Simulation summary

MnFe2Ni2 (R-3m), (0001) surface, 12.0 Å film by DFT-HSE06 => calculated energy gap 0.00 eV
Al (aluminum) (I4/mmm), substitutional magnesium impurity (MgAl), 1 in 36 by rev-vdW-DF2 => DOS within ~0.4 eV of EF 0.379 states/eV per atom
BaAgAuS₂ (C2/m), neutral interstitial barium (Baᵢ), 30-atom cell by DFT-HSE06 => calculated largest energy gap near the Fermi level 1.429 eV, calculated ε(lowest unoccupied) − ε(highest occupied) 1.429 eV
Au₂Zn₃(0001) surface (P-3m1), 10.6 Å film by DFT-HSE06 (remark: doubtful: it includes the strain energy of another functional's geometry) => γ_surf 1.00 J/m²